r2SCAN meta-GGA gives O trapped at a vacancy of Al in TiAl (P4/mmm) (O next to 1 Al and 4 Ti, one Ti atom moved from its own site to a site of Al) (remark: not checked against measurements; run without spin, though r2SCAN would give the crystal moments) a binding energy of interstitial O to the vacancy (positive if they attract, without zero-point energy) of 1.46 eV and a binding energy of interstitial O to the vacancy (positive if they attract, with zero-point energy) of 1.47 eV.
r2SCAN meta-GGA gives O trapped at a vacancy in Pt (Fm-3m) (O next to 3 Pt) (remark: not checked against measurements; run without spin, though r2SCAN would give the crystal moments) a binding energy of interstitial O to the vacancy (positive if they attract, without zero-point energy) of 0.99 eV and a binding energy of interstitial O to the vacancy (positive if they attract, with zero-point energy) of 1.00 eV.
PBEsol on rescaled r²SCAN geometries predicts that O bound to the Al vacancy in cubic cobalt aluminide (CoAl) (Pm-3m) (O next to 1 Co and 4 Al, one Co atom moved from its own site to a site of Al) (remark: not checked against measurements; run without spin, though r2SCAN would give the crystal moments; run without spin, though it lies lower with spin) has a binding energy of interstitial O to the vacancy (positive if they attract, without zero-point energy) of 2.02 eV and a binding energy of interstitial O to the vacancy (positive if they attract, with zero-point energy from r2SCAN) of 2.01 eV.
PBEsol on rescaled r²SCAN geometries gives O bound to the Sc vacancy in cubic AlSc (Pm-3m) (O next to 2 Al and 3 Sc) (remark: not checked against measurements; a site further from the vacancy may bind it more) a binding energy of interstitial O to the vacancy (positive if they attract, without zero-point energy) of -0.08 eV and a binding energy of interstitial O to the vacancy (positive if they attract, with zero-point energy from r2SCAN) of -0.08 eV.
r2SCAN meta-GGA gives the bound vacancy–oxygen pair in hexagonal osmium (Os) (P6_3/mmc) (O next to 3 Os) (remark: not checked against measurements) a binding energy of interstitial O to the vacancy (positive if they attract, without zero-point energy) of 3.53 eV and a binding energy of interstitial O to the vacancy (positive if they attract, with zero-point energy) of 3.57 eV.
PBEsol on rescaled r²SCAN geometries predicts that O trapped at a vacancy in W (Pm-3n) (the lowest of the inequivalent W sites, O next to 4 W) (remark: not checked against measurements) has a binding energy of interstitial O to the vacancy (positive if they attract, without zero-point energy) of 1.67 eV and a binding energy of interstitial O to the vacancy (positive if they attract, with zero-point energy from r2SCAN) of 1.71 eV.
PBEsol on rescaled RPBE geometries gives the bound vacancy–oxygen pair in hexagonal cobalt (Co) (P6_3/mmc) (ferromagnetic, O next to 5 Co) (remark: not checked against measurements) a binding energy of interstitial O to the vacancy (positive if they attract, without zero-point energy) of 1.19 eV and a binding energy of interstitial O to the vacancy (positive if they attract, with zero-point energy from RPBE) of 1.20 eV.
PBEsol on rescaled r²SCAN geometries predicts that O bound to the Ti vacancy in tetragonal titanium trialuminide (TiAl3) (I4/mmm) (O next to 3 Al and 1 Ti) (remark: not checked against measurements) has a binding energy of interstitial O to the vacancy (positive if they attract, without zero-point energy) of 0.92 eV and a binding energy of interstitial O to the vacancy (positive if they attract, with zero-point energy from r2SCAN) of 0.91 eV.
r2SCAN meta-GGA predicts that O bound to the Al vacancy in cubic trinickel aluminide (Ni3Al) (Pm-3m) (O next to 4 Ni and 1 Al) (remark: not checked against measurements; run without spin, though r2SCAN would give the crystal moments) has a binding energy of interstitial O to the vacancy (positive if they attract, without zero-point energy) of 1.13 eV and a binding energy of interstitial O to the vacancy (positive if they attract, with zero-point energy) of 1.13 eV.
PBEsol on rescaled r²SCAN geometries predicts that O bound to the N vacancy in tetragonal AlN2Ti (I4_1/amd) (O next to 3 Al and 3 Ti) (remark: not checked against measurements) has a binding energy of interstitial O to the vacancy (positive if they attract, without zero-point energy) of 6.04 eV and a binding energy of interstitial O to the vacancy (positive if they attract, with zero-point energy from r2SCAN) of 6.06 eV.
RPBE on rescaled r²SCAN geometries gives O bound to the Ta vacancy in hexagonal tantalum nitride (TaN) (P-62m) (the lowest of the inequivalent Ta sites, O next to 3 Ta and 6 N) (remark: not checked against measurements) a binding energy of interstitial O to the vacancy (positive if they attract, without zero-point energy) of 0.31 eV and a binding energy of interstitial O to the vacancy (positive if they attract, with zero-point energy from r2SCAN) of 0.32 eV.
r2SCAN meta-GGA gives O trapped at a vacancy of W in WC (P-6m2) (O next to 5 W and 1 C, host C displaced off the lattice sites) (remark: not checked against measurements) a binding energy of interstitial O to the vacancy (positive if they attract, without zero-point energy) of 4.29 eV and a binding energy of interstitial O to the vacancy (positive if they attract, with zero-point energy) of 4.34 eV.